DFT results

PdGe (Pm-3m) was studied in r²SCAN, where its net magnetization equals 0.00 μ_B/atom.
Within r2SCAN+rVV10, NaHCl2 (C2/m) is found to have a formation energy per atom of -1.36 eV atom⁻¹.
Within r²SCAN, AgBiS4Sr2 (Cmmm, no. 65) is found to have a net magnetization of 0.00 μ_B/atom.
Within rev-vdW-DF2, Cl5K3NRe (P1, no. 1) is found to have an atomic volume of 25.9 Å3/atom.
ClNTh (P4/nmm, no. 129) (temperature: 300) was studied in r²SCAN, where its r2SCAN BTE 4ph share of heat-carrying phonon scattering at room temperature equals 10 % and its phonon mean free path at 50% cumulative lattice thermal conductivity at room temperature (BTE, r2SCAN) equals 14.8 nm.
Within r²SCAN, Li5N4Re (Pmmn, no. 59) is found to have an atomic volume of 10.7 Å3/atom.
MgO4Te (P21/c, no. 14) was studied in r²SCAN, where its average electron effective mass equals 0.46 m_e.
Within r2SCAN+rVV10, S2SbTl (C2/c, no. 15) (remark: without LO-TO splitting) is found to have an ω_max(Γ) of 327 cm-1.
Within r²SCAN, Al3Ga3O12Sr4Te (P-43n, no. 218) is found to have a static dielectric constant κ of 10.7.
Within r2SCAN+rVV10, B2CaH10N2 (C2, no. 5) is found to have a calculated bandgap energy of 4.16 eV.
Ca(N3)2 (C2/m) was studied in r²SCAN, where its density ρ equals 1.93 g/cm^3, its ΔE vs. competing phases equals 130 meV per atom and its cohesive energy E_c equals 4.55 eV atom⁻¹. As measured, Ca(N3)2 (Fddd) has a density of 2.2 g/cm³.
Within r²SCAN, RbNbWO6 (Imma) is found to have an electronic contribution to the dielectric constant of 5.03, a minimum optical phonon frequency at q = 0 of -169 cm-1 and a maximum phonon frequency ω_max at Γ (with NAC) of 957 cm-1.